Calculated properties

According to RPBE//rev-vdW-DF2, the SiHBr2/Mo(111) adsorption system (remark: the same calculation in rev-vdW-DF2 missed its lab check; some starts fell apart, so it may be short-lived) has an energy of formation from HBr(g), SiH4(g) and H2(g) of -3.10 eV. According to rev-vdW-DF2, Si(CH3)2(N(C(CH3)(NCH3))(CH3))/Ru(0001) (remark: this method missed its lab check) has a formation energy w.r.t. CH4(g) + NH3(g) + SiH4(g) + H2(g) of 1.66 eV. At the rev-vdW-DF2 level, the CH2CHCHCH/Rh(111) adsorption system (remark: this method missed its lab check) shows a formation energy w.r.t. CH4(g) + H2(g) of 2.86 eV. According to r²SCAN, O interstitial defect in amorphous InGaZnO4 (at a site where it rests at charge 0 as a peroxide ion, with O bonded to Ga at 1.84 Å, In at 2.18 Å, and O bonded to Zn at 1.98 Å, Zn at 2.02 Å, Fermi level at the conduction band minimum, against ½O2) (remark: a learned potential made the glass; not checked against measurements, and a related check on crystals missed; a single hole may be bound too weakly; one site in one model) has an E_form, charge state -1 of 0.10 eV. According to HISS, an N vacancy near the interface of Si3N4 on the polar faces of Al0.25Ga0.75N (2.3 Å into the amorphous Si3N4 from interface 2, the N face, (000-1), of Al0.25Ga0.75N against Si3N4, at a site bonded to 3 Si, Fermi level at the VBM of Al0.25Ga0.75N, against N2 molecules) (remark: one site in one model; the defect moves or rebonds away from this site; not converged with the cell's size; not checked against measurements) has an E_form(q = -1) of 5.79 eV, an E_form(q = -2) of 11.99 eV and an E_form(q = -3) of 16.58 eV. At the HISS level, N on O's site in amorphous In-Ga oxide (In:Ga = 1:2) (at an O site originally bonded to Ga at 1.89 Å, Ga at 2.10 Å, In at 2.21 Å, In at 2.24 Å, Fermi level at the conduction band minimum, against ½N2 and ½O2) (remark: a learned potential made the glass; not checked against measurements, and a related check on crystals missed; one site in one model) shows an E_form, charge state +1 of 5.75 eV and an E_form, charge state -1 of 3.26 eV. According to optB88-vdW//rev-vdW-DF2, Ir(C2H4) on the (111) surface of iridium precovered with 9.7 zinc atoms per nm² (cell cross-section 1.03 nm^2) (remark: the same calculation in rev-vdW-DF2 missed its lab check on clean surfaces) has a formation energy (reference species: Ir(s), CH4(g), H2(g)) of 1.19 eV and a change in E_ads with respect to the pristine surface (positive = less strongly bound) of -0.85 eV.